Computed values

Q: What does DFT-HSE06 give for C$_{2}$GeSi$_{7}$ (R3m) (biaxially strained by -3% in the (0001) plane)?
A: The N(E) within ~0.2 eV of E$_{F}$ is 0.089 states/eV per atom, the strain energy per atom is 21.90 meV per atom and the half-trace of the in-plane stress tensor (compression negative) is -6.790 GPa.

Task: estimate the revPBE0 result for TlCdRhI6 (P312) (remark: without LO-TO splitting).
Answer: highest Γ-point phonon frequency 201 cm-1

Task: estimate the DFT-r2SCAN result for Mg$_{3}$O$_{4}$Zn (P$\bar{6}$m2) (biaxially strained by +1.5% in the (0001) plane).
Answer: cell length a 3.529 angstrom, c-axis length 8.352 angstrom, density ρ 3.730 g/cc, mean nearest-neighbour distance 2.037 angstrom, smallest first-neighbour distance of magnesium 2.037 angstrom and largest Mg–ligand distance in the first coordination shell 2.090 angstrom

Task: estimate the TM result for HfGe (P63/mmc).
Answer: average volume per atom 19.1 Å3/atom

Task: estimate the DFT-HSE06 result for GeTa$_{2}$Ti$_{3}$ (R$\bar{3}$m) (at the lattice parameters of Ta$_{2}$V$_{3}$Ge).
Answer: calculated band gap 0.00 eV

Task: estimate the DFT-PBEsol result for GaInIr$_{2}$ (P4/mmm).
Answer: N(E) within ~0.2 eV of E$_{F}$ 0.311 states/eV per atom, G$_{H}$ 79.12 GPa, Young's modulus (Voigt–Reuss–Hill average) 211.8 GPa, elastic constant C$_{11}$ 360.8 GPa, elastic constant C$_{12}$ 118.7 GPa and elastic constant C$_{13}$ 181.2 GPa

Q: What does LAK give for AuRbSe (Cmcm)?
A: The formation energy is -0.96 eV atom⁻¹.

Task: estimate the HISS result for Ag$_{2}$Ba$_{2}$Br$_{5}$I (Cm).
Answer: calculated band gap 4.30 eV

Q: What does MACE-MPA-0 (machine-learned potential) give for KNaTl2Br4 (P2/m)?
A: The compression modulus is 18 GPa.

Q: What does DFT-PBEsol give for GeO2 (Fm-3m)?
A: The formation energy is -1.13 eV atom⁻¹.
In experiments on GeO2 (phase not stated), the formation enthalpy is -131.7 kcal/mol (298 K).

Task: estimate the DFT-PBEsol result for AlBiF$_{6}$ (R$\bar{3}$).
Answer: G$_{H}$ 21.79 GPa, Young's modulus (Voigt–Reuss–Hill average) 42.55 GPa, elastic constant C$_{11}$ 37.99 GPa, elastic constant C$_{12}$ -17.13 GPa and elastic constant C$_{13}$ 12.57 GPa

Q: What does DFT-HSE06 give for Al$_{2}$InN$_{5}$Sc$_{2}$ (R$\bar{3}$m)?
A: The calculated min. direct gap is 2.862 eV.

Q: What does DFT-r2SCAN give for Br$_{2}$IRb (R$\bar{3}$m)?
A: The average volume per atom is 38.3 Å3/atom.

Q: What does PET-MAD-S 1.6 (machine-learned potential) give for BeNaP (P$\bar{6}$m2)?
A: The elastic constant C$_{44}$ is 19.72 GPa, the Poisson's ratio (Hill) is 0.184, the aggregate compressional wave velocity V$_{P}$ is 7.291 km s⁻¹, the S-wave velocity of the polycrystalline material is 4.538 km s⁻¹ and the Debye temperature from elastic constants is 575.9 K.

Task: estimate the PBEsol+DMFT result for C$_{4}$SiTiW$_{2}$ (P3m1).
Answer: max. long-lived d moment (PM state) 0.065 μ_B, largest equal-time local magnetic moment of any d shell 1.478 μ_B and quasiparticle mass enhancement 1.017

Task: estimate the DFT-PBEsol result for Al$_{4}$Cu$_{2}$Rh (Cmmm).
Answer: compression modulus 140 GPa

Task: estimate the DFT-PBEsol result for Br$_{2}$ClIn$_{2}$Rb (I4/mmm) (at the lattice parameters of KIn$_{2}$ClBr$_{2}$).
Answer: calculated band gap 1.35 eV

Task: estimate the DFT-HSE06 result for CTaZr (R3m) (at the lattice parameters of TiTaC).
Answer: N(E) within ~0.2 eV of E$_{F}$ 0.479 states/eV per atom and average electron speed at the Fermi level 5.288 10⁵ m/s

Task: estimate the DFT-r2SCAN result for CHf$_{2}$V (P6$_{3}$/mmc).
Answer: net spin moment 0.40 μ_B/atom

Q: What does PET-OMat-S (machine-learned potential) give for CrTa$_{10}$V (C2/m)?
A: The compression modulus is 188 GPa.

Q: What does MS2 give for VNiAs (P-62m) (remark: doubtful: it includes the strain energy of another functional's geometry)?
A: The formation energy is -0.46 eV atom⁻¹.

Task: estimate the SevenNet-0 (machine-learned potential) result for Cd$_{2}$K$_{2}$OSe$_{2}$ (C2/m) (biaxially strained by -1.5% in the (010) plane) (remark: without LO-TO splitting).
Answer: highest Γ-point phonon frequency 495 cm-1

Q: What does DFT-HSE06 give for GaInNSb (Pm) (remark: doubtful: it includes the strain energy of another functional's geometry)?
A: The formation energy is 0.10 eV atom⁻¹.

Q: What does DFT-r2SCAN give for In$_{4}$N$_{3}$P (P$\bar{4}$3m)?
A: The average volume per atom is 17.9 Å3/atom.

Q: What does SevenNet-0 (machine-learned potential) give for hexagonal V₂GaC (#194) (ε_biax = +3% in the (0001) plane)?
A: The lowest optical-branch frequency at the BZ center (negative for an imaginary mode) is 63.36 cm-1.

Q: What does DFT-HSE06 give for CInTi$_{2}$Y (P4/mmm)?
A: The compression modulus is 127 GPa.

Q: What does SevenNet-0 (machine-learned potential) give for CoIrRuW (Pmmm)?
A: The compression modulus is 282 GPa.

Q: What does r2SCAN+rVV10 give for BrIPb (P2$_{1}$/m)?
A: The smallest first-neighbour distance of lead is 3.050 angstrom and the largest Pb–ligand distance in the first coordination shell is 3.227 angstrom.

Task: estimate the rVV10 result for AgInSe$_{2}$ (C2/m).
Answer: calculated band gap 0.00 eV
When AgInSe2 (chalcopyrite, I-42d) is measured, the band gap is 1.2 eV (298 K).

Task: estimate the DFT-r2SCAN result for Sc2TiN (Immm).
Answer: lowest optical-branch frequency at the BZ center (negative for an imaginary mode) 211.4 cm-1

Q: What does PET-OMat-S (machine-learned potential) give for LiRh2Ga (Fm-3m) (on the lattice of LiRh2Al)?
A: The lowest optical-branch frequency at the BZ center (negative for an imaginary mode) is 162.6 cm-1.

Q: What does DFT-HSE06 give for PtTa (P4/nmm) (biaxially strained by -3% in the (100) plane) (remark: without LO-TO splitting)?
A: The highest Γ-point phonon frequency is 193 cm-1.